{"compound": "GaSF", "space_group": "Pnnm", "method": "r2SCAN+rVV10", "closest Ga–F contact distance [Å]": 1.77, "closest Ga–S contact distance [Å]": 2.28}
{"compound": "MgZr5Zn4", "space_group": "P4/mmm", "method": "r²SCAN", "closest Zr–Zn contact distance [Å]": 2.88, "closest Mg–Zr contact distance [Å]": 3.03}
{"compound": "La4RhIn3", "space_group": "P4/mmm", "method": "r²SCAN", "closest La–Rh contact distance [Å]": 3.09, "closest La–In contact distance [Å]": 3.43}
{"compound": "Pd4Au5Zn2", "space_group": "P2/m", "method": "r²SCAN", "closest Pd–Zn contact distance [Å]": 2.58, "closest Au–Zn contact distance [Å]": 2.61, "dNN(Au–Au) [Å]": 2.77}
{"compound": "CsAuUTe3", "space_group": "Cmcm", "method": "r2SCAN+rVV10", "closest Au–Te contact distance [Å]": 2.73, "closest U–Te contact distance [Å]": 3.05, "closest Cs–Te contact distance [Å]": 3.81}
{"compound": "FeCu2", "space_group": "I4/mmm", "method": "r²SCAN", "dNN(Cu–Cu) [Å]": 2.52, "dNN(Fe–Fe) [Å]": 2.52}
{"compound": "SrNi6P2", "space_group": "Cmmm", "method": "r²SCAN", "closest Ni–P contact distance [Å]": 2.17, "dNN(Ni–Ni) [Å]": 2.45, "closest Sr–P contact distance [Å]": 3.17}
{"compound": "PuPdPt2", "space_group": "P4/mmm", "method": "r²SCAN", "dNN(Pt–Pt) [Å]": 2.92, "closest Pu–Pd contact distance [Å]": 2.92}
{"compound": "BaSrMg", "space_group": "Pnma", "method": "r²SCAN", "closest Sr–Mg contact distance [Å]": 3.65, "closest Ba–Mg contact distance [Å]": 3.73}
{"compound": "EuAl2Ge2", "space_group": "P-3m1", "method": "r²SCAN", "closest Al–Ge contact distance [Å]": 2.55, "closest Eu–Ge contact distance [Å]": 3.10}
{"compound": "B2F4", "space_group": "P2_1/c", "method": "r2SCAN+rVV10", "closest B–F contact distance [Å]": 1.32}
{"compound": "Ca2Pt4AgGe3", "space_group": "P-4m2", "method": "r²SCAN", "closest Pt–Ge contact distance [Å]": 2.39, "closest Pt–Ag contact distance [Å]": 2.65, "closest Ca–Pt contact distance [Å]": 3.15}
{"compound": "InSe2", "space_group": "Cmcm", "method": "r²SCAN", "dNN(Se–Se) [Å]": 2.72, "closest In–Se contact distance [Å]": 2.73}
{"compound": "Zr3Rh2Ga4", "space_group": "P-6", "method": "r²SCAN", "closest Rh–Ga contact distance [Å]": 2.57, "dNN(Ga–Ga) [Å]": 2.62, "closest Zr–Rh contact distance [Å]": 2.78}
{"compound": "Cs2Rb3AgCl6", "space_group": "C2/m", "method": "r2SCAN+rVV10", "closest Ag–Cl contact distance [Å]": 2.52, "closest Rb–Cl contact distance [Å]": 3.15, "closest Cs–Cl contact distance [Å]": 3.36}
{"compound": "Ta6CrRu5", "space_group": "Cmmm", "method": "r²SCAN", "closest Ta–Cr contact distance [Å]": 2.66, "closest Ta–Ru contact distance [Å]": 2.69}
{"compound": "Rh3Te2", "space_group": "P21/m", "method": "r²SCAN", "closest Rh–Te contact distance [Å]": 2.53}
{"compound": "KHgFe2I8", "space_group": "P-1", "method": "r2SCAN+U+rVV10", "closest Fe–I contact distance [Å]": 2.57, "closest Hg–I contact distance [Å]": 2.90, "closest K–I contact distance [Å]": 3.92}
{"compound": "C6H4N2Se", "space_group": "P2_1/c", "method": "r2SCAN+rVV10", "closest C–H contact distance [Å]": 1.08, "closest C–N contact distance [Å]": 1.16, "dNN(C–C) [Å]": 1.39, "closest C–Se contact distance [Å]": 1.85}
{"compound": "Rh2IrGa3", "space_group": "P4/mmm", "method": "r²SCAN", "closest Rh–Ga contact distance [Å]": 2.60, "closest Ir–Ga contact distance [Å]": 2.62}
{"compound": "Pa2PuS3", "space_group": "C2/m", "method": "r²SCAN", "closest Pu–S contact distance [Å]": 2.76, "closest Pa–S contact distance [Å]": 2.77}
{"compound": "Mo6GaSi", "space_group": "Pm-3", "method": "r²SCAN", "dNN(Mo–Mo) [Å]": 2.44, "closest Mo–Si contact distance [Å]": 2.74, "closest Mo–Ga contact distance [Å]": 2.75}
{"compound": "KCuNpCl6", "space_group": "P-31c", "method": "r2SCAN+U+rVV10", "closest Cu–Cl contact distance [Å]": 2.54, "closest Np–Cl contact distance [Å]": 2.62, "closest K–Cl contact distance [Å]": 3.07}
{"compound": "YIrPtGe2", "space_group": "P4/nmm", "method": "r²SCAN", "closest Ir–Ge contact distance [Å]": 2.38, "closest Pt–Ge contact distance [Å]": 2.53, "closest Y–Ge contact distance [Å]": 3.21}
{"compound": "Sr2MnO3S", "space_group": "P4/nmm", "method": "r²SCAN", "closest Mn–O contact distance [Å]": 1.88, "closest Mn–S contact distance [Å]": 2.48, "closest Sr–O contact distance [Å]": 2.48}
{"compound": "Au2SiTe3", "space_group": "Imm2", "method": "r2SCAN+rVV10", "closest Si–Te contact distance [Å]": 2.52, "closest Au–Te contact distance [Å]": 2.68}
{"compound": "Zr2CuAl3", "space_group": "Cm", "method": "r²SCAN", "closest Cu–Al contact distance [Å]": 2.43, "dNN(Al–Al) [Å]": 2.56, "closest Zr–Al contact distance [Å]": 2.90}
{"compound": "C20H10Br2N2", "space_group": "C2/c", "method": "r2SCAN+rVV10", "closest C–H contact distance [Å]": 1.08, "closest C–N contact distance [Å]": 1.32, "dNN(C–C) [Å]": 1.37, "closest C–Br contact distance [Å]": 1.89}
{"compound": "K2SrCeTe4", "space_group": "P2/m", "method": "r2SCAN+rVV10", "closest Ce–Te contact distance [Å]": 3.07, "closest Sr–Te contact distance [Å]": 3.29, "closest K–Te contact distance [Å]": 3.43}
{"compound": "FrLiZnSe2", "space_group": "I-4m2", "method": "r2SCAN+rVV10", "closest Li–Se contact distance [Å]": 2.52, "closest Zn–Se contact distance [Å]": 2.52, "closest Fr–Se contact distance [Å]": 3.76}
{"compound": "Mg6RhPt2", "space_group": "P-3m1", "method": "r²SCAN", "closest Mg–Rh contact distance [Å]": 2.51, "closest Mg–Pt contact distance [Å]": 2.66}
{"compound": "Ba2PdScO6", "space_group": "Fm-3m", "method": "r²SCAN", "closest Pd–O contact distance [Å]": 1.99, "closest Sc–O contact distance [Å]": 2.09, "closest Ba–O contact distance [Å]": 2.88}